Calculated properties

PBEsol gives a (001)-oriented surface of perovskite CrO₃Sc (10.0 Å film) (remark: not the ground state) a magnetic moment per atom of 0.6 μ_B/atom.

HSE12 predicts that MnPd2O6 (P-31m) has a magnetic moment per atom of 0.3 μ_B/atom.

PBEsol predicts that trirutile Cr₂O₆Te (remark: doubtful: this method may have relaxed the cell to another structure than the given one) has a magnetic moment per atom of 0.5 μ_B/atom.

PBEsol+U predicts that a (100)-oriented surface of monoclinic BaCoO₈Te₂ (C2/m) (8.5 Å film) has a magnetic moment per atom of 0.2 μ_B/atom.

HSE06 predicts that the (10-10) surface of GdPdAl (P-62m) (6.2 Å film) has a magnetic moment per atom of 2.4 μ_B/atom.

r2SCAN gives a (110)-oriented surface of cubic AlCrFeW (F4̄3m) (4.1 Å film) a magnetic moment per atom of 0.8 μ_B/atom.

optB86b-vdW predicts that FePd4Co2Pt2 (C2/m) has a magnetic moment per atom of 1.0 μ_B/atom.

LDA predicts that tetragonal Au₂InTm₂ (P4/mbm) has a magnetic moment per atom of 0.5 μ_B/atom.

mBEEF gives the (010) surface of MnFeGe (Pmmn) (7.5 Å film) a magnetic moment per atom of 2.1 μ_B/atom.

PBEsol predicts that the (010) surface of Sr2FeTaO6 (P21/c) (5.6 Å film) (remark: not the ground state) has a magnetic moment per atom of 0.5 μ_B/atom.

r2SCAN predicts that a (101̄1)-oriented surface of rhombohedral Mn₇Nb₆ (R3̄m) (12.4 Å film) (remark: doubtful) has a magnetic moment per atom of 0.9 μ_B/atom.

PBEsol predicts that monoclinic AlGaTi₃ (Cm) has a magnetic moment per atom of 0.2 μ_B/atom.

LDA predicts that monoclinic MnS₃Zr (P2₁/m) has a magnetic moment per atom of 0.9 μ_B/atom.

HSE06 gives SrLaVO4 (Cmcm) a magnetic moment per atom of 0.3 μ_B/atom.

PBEsol predicts that rhombohedral Cl₁₂MoRb₂W (R3̄m) has a magnetic moment per atom of 0.1 μ_B/atom.

optPBE-vdW predicts that orthorhombic Cu₅IrNi₆ (Immm) has a magnetic moment per atom of 0.1 μ_B/atom.

LDA+U predicts that cubic Ba₂CrNbO₆ (Fm3̄m) (remark: not the ground state) has a magnetic moment per atom of 0.3 μ_B/atom.

PBEsol predicts that the (110) surface of RhCo4Ga5 (P4/mmm) (4.1 Å film) has a magnetic moment per atom of 0.3 μ_B/atom.

PBEsol gives a (100) surface slab of Fe₄Ni₅Pd₄ (about 9 Å thick (on the ordered crystal's own axes), with Pt for the outermost Fe) a magnetic moment per atom of 1.1 μ_B/atom.

PBEsol predicts that a (110)-oriented surface of cubic RuSnTiV (F4̄3m) (11.1 Å film) has a magnetic moment per atom of 0.7 μ_B/atom.

PBEsol gives orthorhombic Ba₂MnN₄ (Fmmm) (remark: doubtful: two programs disagree under PBEsol) a magnetic moment per atom of 0.0 μ_B/atom.

PBEsol predicts that the (10-10) surface of K2AgNiBr6 (R-3) (4.2 Å film) has a magnetic moment per atom of 0.3 μ_B/atom.

r2SCAN predicts that a (010)-oriented surface of orthorhombic BaFeO₅Sr₂ (Immm) (5.8 Å film) (remark: doubtful) has a magnetic moment per atom of 0.4 μ_B/atom.

PBEsol predicts that a (110)-oriented surface of monoclinic Co₂Mn₅ (C2/c) (7.9 Å film) (remark: doubtful) has a magnetic moment per atom of 0.0 μ_B/atom.